PBEsol on HSE06 geometries predicts that the point defect Ir_Zr in m-ZrO2 (charge +1, spin 1, about C1 symmetry, nucleus: Zr with 7 O at 2.04 to 2.39 Å, 3.37 Å from the atom with the most spin) (remark: hardly checked against measurements for such a metal; the ground state is unsure; the isotropic part is numerically unsure by about 3 MHz; the isotropic part lacks core polarization) has an isotropic component of the ⁹¹Zr hyperfine tensor of -9.25 MHz.